{"compound": "a single Cu adatom on one layer of pseudomorphic Cu on Pt(111)", "method": "transition-state theory on r²SCAN+rVV10", "remark": "not checked against measurements; the program warned about an electronic state; the added element's arrangement is assumed; only a scale, as the barrier is under 3 kT", "adatom hop rate per path along the easy diffusion direction at 25 °C [s⁻¹]": 3.2e+11, "adatom hop rate per path along the easy diffusion direction at 100 °C [s⁻¹]": 4.8e+11, "adatom hop rate per path along the easy diffusion direction at 250 °C [s⁻¹]": 7.7e+11, "adatom hop rate per path along the easy diffusion direction at 400 °C [s⁻¹]": 1e+12}
{"compound": "single Pd adatom on the Ti(0001) surface", "method": "transition-state theory on RPBE with PBEsol's prefactor", "remark": "the same calculation in r2SCAN+rVV10 missed its lab check on barriers", "adatom hop rate per path along the easy diffusion direction at 25 °C [s⁻¹]": 2.4e+09, "adatom hop rate per path along the easy diffusion direction at 100 °C [s⁻¹]": 9.6e+09, "adatom hop rate per path along the easy diffusion direction at 250 °C [s⁻¹]": 4.7e+10, "adatom hop rate per path along the easy diffusion direction at 400 °C [s⁻¹]": 1.1e+11}
{"compound": "single Pb atom adsorbed on monolayer 1T-PtSe2", "method": "transition-state theory on r²SCAN+rVV10", "remark": "this method missed its lab check on barriers; may depend on the cell and k-mesh; only a scale, as the barrier is under 3 kT", "adatom hop rate per path along the easy diffusion direction at 25 °C [s⁻¹]": 1.3e+11, "adatom hop rate per path along the easy diffusion direction at 100 °C [s⁻¹]": 2.1e+11, "adatom hop rate per path along the easy diffusion direction at 250 °C [s⁻¹]": 3.4e+11, "adatom hop rate per path along the easy diffusion direction at 400 °C [s⁻¹]": 4.5e+11}
{"compound": "single Co adatom on the Cu_0.75Mn_0.25 top layer of Cu(111)", "method": "transition-state theory on r²SCAN+rVV10 with PBEsol's prefactor", "remark": "not checked against measurements; the added element's arrangement is assumed", "adatom hop rate per path along the easy diffusion direction at 25 °C [s⁻¹]": 1.2e+06, "adatom hop rate per path along the easy diffusion direction at 100 °C [s⁻¹]": 2.4e+07, "adatom hop rate per path along the easy diffusion direction at 250 °C [s⁻¹]": 7e+08, "adatom hop rate per path along the easy diffusion direction at 400 °C [s⁻¹]": 4.6e+09}
{"compound": "a single Ge adatom on Mo(100)", "method": "transition-state theory on RPBE with PBEsol's prefactor", "remark": "the same calculation in r2SCAN+rVV10 missed its lab check on barriers", "adatom hop rate per path along the easy diffusion direction at 25 °C [s⁻¹]": 2.5e-13, "adatom hop rate per path along the easy diffusion direction at 100 °C [s⁻¹]": 3.1e-08, "adatom hop rate per path along the easy diffusion direction at 250 °C [s⁻¹]": 0.020, "adatom hop rate per path along the easy diffusion direction at 400 °C [s⁻¹]": 32}
{"compound": "single Mo adatom on the Al_0.75W_0.25 top layer of Al(111)", "method": "transition-state theory on r²SCAN+rVV10", "remark": "not checked against measurements; a lower route may have been missed; the adatom is partly embedded, or the surface buckles under it; the added element's arrangement is assumed", "adatom hop rate per path along the easy diffusion direction at 25 °C [s⁻¹]": 1.8e-16, "adatom hop rate per path along the easy diffusion direction at 100 °C [s⁻¹]": 1.1e-10, "adatom hop rate per path along the easy diffusion direction at 250 °C [s⁻¹]": 0.00041, "adatom hop rate per path along the easy diffusion direction at 400 °C [s⁻¹]": 1.9}
{"compound": "a single W adatom on monolayer WSe2 under 1.5% of biaxial tension", "method": "transition-state theory on PBEsol with r²SCAN+rVV10's prefactor", "remark": "the same calculation in r2SCAN+rVV10 missed its lab check on barriers; a closer site of lower spin may have been missed; the adatom is metastable, as it's lower once it enters or rearranges the surface", "adatom hop rate per path along the easy diffusion direction at 25 °C [s⁻¹]": 12000, "adatom hop rate per path along the easy diffusion direction at 100 °C [s⁻¹]": 640000, "adatom hop rate per path along the easy diffusion direction at 250 °C [s⁻¹]": 6.1e+07, "adatom hop rate per path along the easy diffusion direction at 400 °C [s⁻¹]": 7.6e+08}
{"compound": "single Au atom adsorbed on monolayer 1T-ZrS2", "method": "transition-state theory on r²SCAN+rVV10", "remark": "this method missed its lab check on barriers; may depend on the cell and k-mesh", "adatom hop rate per path along the easy diffusion direction at 25 °C [s⁻¹]": 5.4e+07, "adatom hop rate per path along the easy diffusion direction at 100 °C [s⁻¹]": 4.4e+08, "adatom hop rate per path along the easy diffusion direction at 250 °C [s⁻¹]": 4.8e+09, "adatom hop rate per path along the easy diffusion direction at 400 °C [s⁻¹]": 1.8e+10}
{"compound": "single Zr adatom on clean MgO(100)", "method": "transition-state theory on rev-vdW-DF2 with r²SCAN+rVV10's prefactor", "remark": "the same calculation in r2SCAN+rVV10 missed its lab check on barriers; functionals disagree on its spin", "adatom hop rate per path along the easy diffusion direction at 25 °C [s⁻¹]": 17, "adatom hop rate per path along the easy diffusion direction at 100 °C [s⁻¹]": 2900, "adatom hop rate per path along the easy diffusion direction at 250 °C [s⁻¹]": 1e+06, "adatom hop rate per path along the easy diffusion direction at 400 °C [s⁻¹]": 2.6e+07}
{"compound": "single Sn adatom on the diamond(111)–H surface at full termination, one H per top C site", "method": "transition-state theory on PBEsol", "remark": "the same calculation in r2SCAN+rVV10 missed its lab check on barriers; the prefactor is assumed, and may be tenfold off; only a scale, as the barrier is under 3 kT", "adatom hop rate per path along the easy diffusion direction at 25 °C [s⁻¹]": 3.6e+12, "adatom hop rate per path along the easy diffusion direction at 100 °C [s⁻¹]": 5e+12, "adatom hop rate per path along the easy diffusion direction at 250 °C [s⁻¹]": 8e+12, "adatom hop rate per path along the easy diffusion direction at 400 °C [s⁻¹]": 1.1e+13}
{"compound": "isolated W adatom on Ag(111) under 1.5% biaxial compressive strain", "method": "transition-state theory on RPBE with r²SCAN+rVV10's prefactor", "remark": "not checked against measurements; only a scale, as the barrier is under 3 kT", "adatom hop rate per path along the easy diffusion direction at 25 °C [s⁻¹]": 4e+11, "adatom hop rate per path along the easy diffusion direction at 100 °C [s⁻¹]": 4.8e+11, "adatom hop rate per path along the easy diffusion direction at 250 °C [s⁻¹]": 5.9e+11, "adatom hop rate per path along the easy diffusion direction at 400 °C [s⁻¹]": 6.7e+11}
{"compound": "single Pd adatom on the Re(0001) surface", "method": "transition-state theory on RPBE with r²SCAN+rVV10's prefactor", "remark": "the same calculation in r2SCAN+rVV10 missed its lab check on barriers", "adatom hop rate per path along the easy diffusion direction at 25 °C [s⁻¹]": 1.2e+07, "adatom hop rate per path along the easy diffusion direction at 100 °C [s⁻¹]": 1.4e+08, "adatom hop rate per path along the easy diffusion direction at 250 °C [s⁻¹]": 2.4e+09, "adatom hop rate per path along the easy diffusion direction at 400 °C [s⁻¹]": 1.2e+10}
{"compound": "single V adatom on the Au(111) surface", "method": "transition-state theory on RPBE with r²SCAN+rVV10's prefactor", "remark": "the same calculation in r2SCAN+rVV10 missed its lab check on barriers; only a scale, as the barrier is under 3 kT", "adatom hop rate per path along the easy diffusion direction at 25 °C [s⁻¹]": 1.1e+12, "adatom hop rate per path along the easy diffusion direction at 100 °C [s⁻¹]": 1.3e+12, "adatom hop rate per path along the easy diffusion direction at 250 °C [s⁻¹]": 1.6e+12, "adatom hop rate per path along the easy diffusion direction at 400 °C [s⁻¹]": 1.7e+12}
{"compound": "single Pb adatom on bare Ti-terminated TiN(111)", "method": "transition-state theory on rev-vdW-DF2", "remark": "the same calculation in r2SCAN+rVV10 missed its lab check on barriers; the search for paths was incomplete; a saddle lies slightly off the traced path; the program warned about an electronic state; only a scale, as the barrier is under 3 kT", "adatom hop rate per path along the easy diffusion direction at 100 °C [s⁻¹]": 8.3e+10, "adatom hop rate per path along the easy diffusion direction at 250 °C [s⁻¹]": 1.7e+11, "adatom hop rate per path along the easy diffusion direction at 400 °C [s⁻¹]": 2.5e+11}